First-principles data

- HfZr2Ta3Mn6 in Cmmm: r2SCAN mean distance from Zr to its 8 nearest neighbours 2.740 Å
- ZrTaSi₂Te₂ in Imma: r2SCAN+D3(BJ) mean distance from Zr to its 8 nearest neighbours 2.818 Å
- HfZr₂Co₃Ni₃Ga₃ in Imm2: PBEsol mean distance from Zr to its 8 nearest neighbours 2.601 Å
- Zr₂TiPd₃Zn₆ in Imm2: r2SCAN mean distance from Zr to its 8 nearest neighbours 2.777 Å